- PbSi3C2Ge2 (space group P3m1, no. 156): PBEsol+D3 formation energy 0.54 eV/atom
- GaBAsSb (space group R3m, no. 160): PBE formation energy 0.21 eV/atom
- Ni4FePt3 (space group I4/mmm): PBE (remark: doubtful: it includes the strain energy of another functional's geometry) formation energy -0.11 eV/atom
- GeSnO2 (space group P4mm, no. 99): LDA formation energy -1.42 eV/atom
- CoRu3Si8 (space group Cmmm): MACE-MPA-0 (machine-learned potential) (remark: doubtful: it relaxed to a cell whose proportions differ from the given one's by over 8%) formation energy -0.36 eV/atom
- TaNbV4 (space group F-43m, no. 216): PBEsol formation energy -0.07 eV/atom
- HfAgGe (space group I4/mmm): PET-MAD-S 1.6 (machine-learned potential) formation energy -0.42 eV/atom
- SnGe2S3 (space group P4/mmm, no. 123): r²SCAN formation energy -0.20 eV/atom